Calculated properties

TASK run on nitrogen substituting for oxygen near the interface of amorphous SiO2 on amorphous InGaZnO4, model 2, within non-crystalline InGaZnO4, 1.5 Å from interface no. 1 (remark: one site in one model; the defect moves or rebonds away from this site; an unsure charge correction; the same calculation in HSE06 missed its lab check) finished: (+4/+1) charge transition level above the VBM of amorphous InGaZnO4 = 1.03 eV
HISS run on O vacancy plus added NH near the interface between amorphous Al2O3 and the amorphous InGaZnO4 beneath it, within non-crystalline InGaZnO4, 6.4 Å from interface no. 1 (remark: one site in one model; a metastable level in HSE06; the glass itself may hold the carrier; the passivant doesn't stay bonded at the defect; includes a wider rearrangement of the stack; an unsure charge correction; its depth differs with its charge; the same calculation in HSE06 missed its lab check) finished: (+3/+2) charge transition level above the VBM of amorphous InGaZnO4 = 2.75 eV, (+2/+1) charge transition level above the VBM of amorphous InGaZnO4 = 3.35 eV
HISS run on Ge_Ga + H near the interface of amorphous HfO2 on amorphous InGaZnO4, within non-crystalline InGaZnO4, 2.9 Å from interface no. 1 (remark: one site in one model; a metastable level in HSE06; the glass itself may hold the carrier; includes a wider rearrangement of the stack; the same calculation in HSE06 missed its lab check) finished: (+1/0) charge transition level above the VBM of amorphous InGaZnO4 = 3.04 eV